Simulation summary

At the HSE06+D3(BJ) level, ZrVI₆ (P-31m, #162) (pressure: 2 GPa) (remark: not the ground state) shows a calculated energy band gap of 1.25 eV.
According to PET-MAD-S 1.6 (machine-learned potential), Hf₅Zn (P-62m, #189) (remark: without LO-TO splitting) has a highest Γ-point phonon frequency of 148 cm-1.
At the HSE12s level, CaZnP (C2/m) (+3% uniaxial strain along [010]) shows a volume of 21.8 Å³/atom.
At the r²SCAN level, PdGe (palladium monogermanide) (P2₁3, #198) (pressure: 15 GPa) shows an a of 4.861 Å, a crystal density of 10.35 g/cc, a nearest-neighbor distance averaged over all atoms of 2.584 Å, a shortest Pd nearest-neighbour distance of 2.584 Å, a longest Pd–neighbour distance in the first coordination sphere of 3.003 Å and a relative change in volume ΔV/V0 of -8.590 %.
At the r2SCAN+rVV10 level, Ba₄SnSiO₈ (Pm, #6) shows a formation energy per atom of -2.83 eV atom⁻¹.
At the MS-B86bl level, Sr₂NiO₂F₂ (I4/mmm, #139) (remark: doubtful: it includes the strain energy of another functional's geometry) shows a formation energy per atom of -2.54 eV atom⁻¹.
According to r2SCAN+rVV10, WMo2Mn (Imm2) has a volume of 14.4 Å³/atom.
At the PET-OMat-S (machine-learned potential) level, MgLaNi2Si2 (P-3m1) shows a softest optical mode frequency at q = 0 (negative if unstable) of 90.26 cm-1.
At the r2SCAN0 level, K₃GeSe₃ (C2/m, #12) ((010)-plane biaxial strain: -1.2%) shows a calculated energy band gap of 3.73 eV.
At the PBEsol level, CuAlSn2O6 (R3) (at 16 GPa) shows a volume of 10.1 Å³/atom.
At the PBEsol level, Zn₂InPN₄ (I-4, #82) (constrained to the Zn₂GaPN₄ lattice) shows a calculated minimum vertical band gap of 2.265 eV.
According to MACE-MPA-0+D3(BJ) (machine-learned potential), PbCdBr₂I₂ (C2/m, #12) has a volume of 35.4 Å³/atom.
At the vdW-DF3-opt2 level, ZnGaAlSeS2Te (P1) (remark: doubtful) shows a mh* (harmonic average over directions) of 0.351 m_0.
According to r²SCAN, BaLaZn₂Sb₂ (P-3m1, #164) has a volume of 28.6 Å³/atom.
According to r²SCAN, GaAlNP (P3m1, #156) (under uniaxial strain of +4.5% in the [0001] direction, other dimensions fixed) has a nearest-neighbor distance averaged over all atoms of 2.067 Å, a shortest P nearest-neighbour distance of 2.291 Å and a longest P–neighbour distance in the first coordination sphere of 2.428 Å.
At the r²SCAN level, Mg₂SnSiN₄ (I-42m, #121) (pressure: 2 GPa) shows a relative change in volume ΔV/V0 of -1.183 %.